DFT results

## CCHCHCHCCHCHC adsorbed on the Rh(111) surface
r2SCAN+rVV10//rev-vdW-DF2 results
remark: the same calculation in rev-vdW-DF2 missed its lab check; the slab's lower magnetic state isn't used
formation energy (reference species: CH₄(g), H₂(g)): 8.14 eV

## surface-bound CH₃C on silicon-terminated NiSi₂(111)
RPBE//rev-vdW-DF2 results
remark: the same calculation in rev-vdW-DF2 missed its lab check
formation energy (reference species: CH₄(g), H₂(g)): 3.09 eV

## SiH3SiHSiH3 adsorbed on Si-terminated Mo3Si(110)
RPBE//rev-vdW-DF2 results
remark: the same calculation in rev-vdW-DF2 missed its lab check; an adsorbate has partly split
formation energy (reference species: SiH₄(g), H₂(g)): -1.09 eV

## O vacancy near the interface of SiO₂ on the (0001) and (000-1) faces of 4H-SiC, 1.7 Å into the amorphous SiO2 from interface 2, the C face, (000-1), of 4H-SiC against SiO2, at a site bonded to 2 Si, Fermi level at the VBM of 4H-SiC, against O2 molecules
HSE results
remark: one site in one model; not checked against measurements
ΔEf, charge state +2: 4.24 eV
ΔEf, charge state +1: 5.06 eV
ΔEf, charge state 0: 5.86 eV
ΔEf, charge state -1: 8.34 eV
ΔEf, charge state -2: 11.73 eV

## adsorbed CH₂CCHCCH₂ on Al-terminated θ-CuAl₂(001)
r2SCAN+rVV10//rev-vdW-DF2 results
remark: the same calculation in rev-vdW-DF2 missed its lab check
formation energy (reference species: CH₄(g), H₂(g)): 5.88 eV

## substitutional N at the O site in low-density amorphous InGaZnO₄ (ρ = 5.24 g/cm³), at an O site originally bonded to Ga at 1.82 Å, In at 2.15 Å, In at 2.19 Å, Fermi level at the conduction band minimum, against ½N2 and ½O2
DD-PBE0 results
remark: a learned potential made the glass; not checked against measurements, and a related check on crystals missed; one site in one model
ΔEf (charge +1): 6.84 eV
ΔEf (charge -1): 3.94 eV

## N dopant at the O site of amorphous Ga-Zn-O with cation ratio Ga:Zn = 1:5, at an O site originally bonded to Ga at 1.87 Å, Zn at 2.02 Å, Zn at 2.03 Å, Zn at 2.12 Å, Fermi level at the conduction band minimum, against ½N2 and ½O2
HISS results
remark: a learned potential made the glass; not checked against measurements, and a related check on crystals missed; one site in one model
ΔEf (charge +1): 6.71 eV
ΔEf (charge -1): 3.58 eV

## SiN(CH₃)₂ on (110)-oriented tetragonal MoSi₂ with a mixed Mo/Si terminating layer
RPBE//rev-vdW-DF2 results
remark: the same calculation in rev-vdW-DF2 missed its lab check
formation energy relative to CH₄(g), NH₃(g), SiH₄(g) and H₂(g): 2.00 eV